crystal & symmetry & theory & result & measured \\
\hline
CoFe & R-3m & DFT-PBEsol & maximum spin magnetic moment on a single atom 2.814 μB & CoFe (Pm-3m): ordered moment 2.9 μB (for Fe, ordered alloy, neutron diffraction and magnetometer) \\
ZnIn2 & I4/mcm & DFT-PBE & lattice constant a 7.061 Å; cell length c 5.601 Å; ρ 7.016 g cm⁻³; average distance from each atom to its closest neighbor 2.941 Å; shortest interatomic distance d_min 2.801 Å & - \\